Formula, Symmetry, System, Functional, Remark, Result
ordered Hf0.5Zr0.5O2, "Pc, No. 7", "substitutional C impurity at the O site, on the O site with 2 Hf + 2 Zr neighbours at a mean 2.19 Å, net spin 1 μB at charge +3 and 0 μB at charge +2", HSE06, "it has rearranged away from the named sites; the host also self-traps holes; such barriers missed their lab check, and real ones can be far lower", "classical thermal barrier for hole capture from the 1D configuration-coordinate model, starting charge state +2 0.73 eV; Marcus barrier for hole capture in charge state +2 0.74 eV"
α-alumina, "R-3c, No. 167", "complex of a substitutional Y impurity at the Al site and the O vacancy, net spin 1 μB at charge +1 and 0 μB at charge 0", HISS, "such barriers missed their lab check, and real ones can be far lower", "classical electron capture barrier at charge +1 from the configuration coordinate diagram 1.63 eV; Marcus barrier for conduction-band electron capture by the +1 charge state 1.37 eV; classical thermal barrier for hole capture from the 1D configuration-coordinate model, starting charge state 0 2.09 eV; Marcus barrier for hole capture in charge state 0 2.04 eV"
hafnium oxide, "Pca21, No. 29", "substitutional N impurity at the O site, on the O site with 3 Hf neighbours at a mean 2.10 Å, net spin 1 μB at charge +2 and 0 μB at charge +1, in a metastable form at charge +2", HSE06, "such barriers missed their lab check, and real ones can be far lower", classical electron capture barrier at charge +2 from the configuration coordinate diagram 2.24 eV; Marcus barrier for conduction-band electron capture by the +2 charge state 1.79 eV; Marcus barrier for hole capture in charge state +1 0.00 eV
β-silicon nitride, "P63/m, No. 176", "complex of the O interstitial and the O interstitial, net spin 1 μB at charge -1 and 0 μB at charge -2", DD-r2SCAN, "from an extrapolated curve; such barriers missed their lab check, and real ones can be far lower", "classical thermal barrier for hole capture from the 1D configuration-coordinate model, starting charge state -2 0.58 eV"
bixbyite In2O3, Ia-3, "As on O's site, net spin 1 μB at charge +4 and 0 μB at charge +3", HISS, "it has rearranged away from the named sites; one charge is never the lowest (negative U); the host also self-traps holes; such barriers missed their lab check, and real ones can be far lower", "classical thermal barrier for hole capture from the 1D configuration-coordinate model, starting charge state +3 0.23 eV; Marcus barrier for hole capture in charge state +3 0.15 eV"